First-principles data

compound	symmetry	system	method	quadrupole coupling eQVzz/h of ⁶⁹Ga [MHz]	field-gradient asymmetry η	net spin on the atom (in its Voronoi cell) [electrons]	net s spin on the atom (in its PAW sphere) [electrons]	net p spin on the atom (in its PAW sphere) [electrons]	net d spin on the atom (in its PAW sphere) [electrons]
beta-Ga₂O₃	-	Tc dopant on a Ga site, charge +1, spin 3/2, on the Ga site with 6 O at a mean 2.00 Å, about Cs symmetry, nucleus: Ga with 6 O at 1.92 to 2.13 Å, 3.1 Å from the atom with the most spin, mean of 2 alike	HSE	11.6	0.44	0.008	0.006	0.003	0.001
wurtzite GaN	P63mc	In on Ga's site next to a vacancy of Ga, charge 0, spin 3/2, about Cs symmetry, nucleus: Ga with 4 N at 1.93 to 1.94 Å, 1.94 Å from the atom with the most spin	HSE	9.44	0.32	-0.002	-0.005	-0.010	0.010